Within HSEsol, a nanosheet of CrSiTe<sub>3</sub> is found to have an electron affinity of 4.37 eV.
Within DFT-PBE, a (010)-oriented surface of ZnCdO<sub>2</sub> [Cm, no. 8] (3.4 Å film) is found to have an electron affinity of 4.20 eV.
A (110)-oriented surface of CuPN<sub>2</sub> [I-42d, no. 122] (6.2 Å film) was studied in PBE+D3(BJ) (remark: doubtful: it includes the strain energy of another functional's geometry), where its surface energy equals 1.92 J/m².
A (010)-oriented surface of Ti<sub>3</sub>CN<sub>2</sub> [C2/c, no. 15] (9.0 Å film) was studied in DFT-PBEsol, where its surface energy equals 3.57 J/m².
Within DFT-PBEsol, In<sub>6</sub>PN<sub>5</sub> [P31m, no. 157] is found to have a lattice constant a of 6.293 Å, a lattice constant c of 5.888 Å, a density of 6.496 g/cm³, a mean distance to the nearest neighbour of 2.186 Å and a shortest distance between two atoms of 2.136 Å.
Within DFT (LDA), a sheet of CdPSe3 [R-3] (2 layers) is found to have an ionization potential of 5.85 eV.
Within PBEsol+D3, α-quartz SiO<sub>2</sub> [P3<sub>1</sub>21, no. 152] is found to have a computed band gap of 5.81 eV. Experimentally, it has a band gap of 9.0 eV (quartz, approximate).
A neutral In vacancy (site 1 of 3) in InGaN2 [P3m1] (36-atom cell) was studied in DFT-PBEsol, where its mean outward shift of the defect site's first shell of neighbours equals 0.084 Å and its largest shift of a host atom equals 0.197 Å.
PbMg [C2/m, no. 12] was studied in r2SCAN+rVV10, where its density of states within about 0.2 eV of the Fermi level equals 0.421 states/eV per atom and its mean Fermi velocity equals 9.702 10⁵ m/s.
A (010)-oriented surface of AlGaAs<sub>2</sub> [Cm, no. 8] (8.0 Å film) was studied in DFT-r2SCAN, where its ionization potential equals 5.63 eV.
A Zr atom occupying a Hf lattice site (site 3 of 5) in VHf<sub>5</sub>C<sub>2</sub>N<sub>4</sub> [Cm, no. 8] (1 in 15) was studied in DFT-PBEsol (remark: doubtful), where its net spin moment of the cell equals 2.456 μB and its largest spin moment on one atom equals 1.016 μB.
Within DFT-r2SCAN, a Ga atom occupying a Si lattice site (site 2 of 2) in Si<sub>3</sub>As<sub>4</sub> [P31c, no. 159] (1 in 12) is found to have a substitution energy of -0.46 eV.
Within DFT-r2SCAN, a (100)-oriented surface of GePb<sub>2</sub> [I-4m2, no. 119] (9.3 Å film) is found to have a work function of 3.92 eV.
Within DFT-HSE06, Ba3S2Se [P-6m2] is found to have a computed widest gap near the Fermi level of 3.031 eV and a computed gap between filled and empty levels of 3.031 eV.
Within DFT-PBE, the (111) surface of Mo [Im-3m] (7.3 Å film) is found to have a surface energy of 3.10 J/m². Experimentally, Mo (Im-3m) has a mean surface energy of 1.96 J/m² (solid-vapor, at the melting point).
A (110)-oriented surface of Ag<sub>3</sub>KSe<sub>2</sub> [C2/m, no. 12] (8.5 Å film) was studied in SCAN, where its electron affinity equals 3.03 eV.
A (100)-oriented surface of FeMnGe<sub>2</sub> [P2<sub>1</sub>, no. 4] (13.9 Å film) was studied in DFT-PBEsol, where its net moment equals 0.89 μB per atom.
The (11-20) surface of InGa2Sb3 [P3m1] (8.8 Å film) was studied in revPBE+D3, where its computed band gap equals 0.76 eV.
Within DFT-r2SCAN, a neutral Fe vacancy (next to 4 Fe and 4 Mn) in MnFe3 [P4/mmm] (32-atom cell) is found to have a density of states within about 0.4 eV of the Fermi level of 0.754 states/eV per atom, a spin polarisation near the Fermi level of 12.44 %, a net spin moment of the cell of 62.43 μB and a largest spin moment on one atom of 2.764 μB.
Within DFT-r2SCAN, a (110)-oriented surface of 3C-AlN (9.3 Å film) is found to have a surface energy of 2.54 J/m².
Within PBEsol+D3(BJ), the (001) surface of rutile GeO2 [P42/mnm] (7.2 Å film) is found to have an electron affinity of 6.31 eV.
Within DFT-PBE, a Ga atom occupying a Si lattice site in CuZrSiAs [P4/nmm, no. 129] (25% Ga) is found to have a density of states within about 0.4 eV of the Fermi level of 0.213 states/eV per atom.
ReW<sub>2</sub> [Fmmm, no. 69] was studied in DFT-PBEsol, where its lattice constant a equals 3.126 Å, its lattice constant b equals 4.439 Å, its lattice constant c equals 13.28 Å, its density equals 19.96 g/cm³, its mean distance to the nearest neighbour equals 2.699 Å and its shortest distance between two atoms equals 2.699 Å.
A (010)-oriented surface of Pt<sub>2</sub>Nb [Immm, no. 71] (9.9 Å film) was studied in DFT-PBEsol, where its surface energy equals 3.06 J/m².
Within DFT (LDA), a neutral vacancy on the S sublattice (site 7 of 8) in Sn<sub>2</sub>ReMoS<sub>8</sub> [P3m1, no. 156] (36-atom cell) is found to have a density of states within about 0.4 eV of the Fermi level of 0.344 states/eV per atom.
Li4Ga2AlInO8 [C2, monoclinic] was studied in PBE+D3(BJ), where its mean electron mass equals 0.43 electron masses.
Within DFT-PBEsol, GaNaS<sub>2</sub> [I-42d, no. 122] is found to have a lattice constant a of 6.354 Å and a lattice constant c of 9.046 Å.
A neutral vacancy on the In sublattice in AlInN<sub>2</sub> [P3m1, no. 156] (36-atom cell) was studied in WC, where its net spin moment of the cell equals 3 μB and its largest spin moment on one atom equals 0.590 μB.
A (10-10)-oriented surface of NbTa<sub>2</sub>C<sub>3</sub> [P-3m1, no. 164] (11.0 Å film) was studied in DFT-PBE, where its surface energy equals 3.28 J/m².
Within DFT (LDA), Al<sub>4</sub>HgNi [R-3m, no. 166] is found to have a density of states within about 0.2 eV of the Fermi level of 0.315 states/eV per atom.
Within DFT (LDA), a sheet of CdI2-type GeI2 [P-3m1] (4 layers) is found to have an ionization potential of 5.75 eV.
A nanosheet of InTe [R3m, no. 160] (2 layers) was studied in PBE+D3(BJ), where its mean distance to the nearest neighbour equals 2.825 Å, its height between the outermost atoms equals 14.31 Å and its mean spacing of the layers equals 8.709 Å.